Simulation summary

We ran BEEF-vdW on CuHg2InSe4 (I-4) (+1% biaxial strain in the (001) plane) (remark: without LO-TO splitting) and found that its ω$_{max}$(Γ) is 188 cm⁻¹. When Pt9Al2Ga (P-3m1) is calculated with HISS, the N(E) within ~0.4 eV of E$_{F}$ is 0.440 states/eV per atom. We ran MACE-MPA-0 (machine-learned potential) on CuAg3Ge2S4Te2 (P1) and found that its bulk elastic modulus is 45 GPa. We ran r2SCAN+D3(BJ) on IrRh$_{2}$P$_{3}$I$_{5}$Cl (Cm) and found that its cell volume per atom is 24.9 A^3/atom.